phosphorus substituting for silicon at the Σ5 (310)[001] symmetric tilt grain boundary in fluorite CoSi2, substituting on the most open Si site, one solute atom per 0.89 nm² | DFT-r2SCAN (remark: not checked against measurements) | segregation energy from a substitutional site in bulk CoSi2 (negative if bound): -0.59 eV